Calculated properties

formula, space group, method, magnetic moment [μB/atom]
Ag2 Sn1 Te3, "P-3m1, No. 164", r2SCAN+rVV10, 0.00
monoclinic copper difluoride, "P2_1/c, No. 14", r2SCAN+D4, 0.00
Gd2 Mn1 O6, "I-42m, No. 121", PBE, 0.00
Fe2 H1 O4, "C2/m, No. 12", r2SCAN+U, 0.00
Be2 F1 N1, "I-42d, No. 122", r2SCAN, 0.00
LiIO4 (lithium metaperiodate), "Pnc2, No. 30", r2SCAN, 0.00
Ir1 K3 O2, "P4_2/mnm, No. 136", r2SCAN, 0.33
Cl6 Cs2 Ge1 Sn1, "Fm-3m, No. 225", r2SCAN+rVV10, 0.00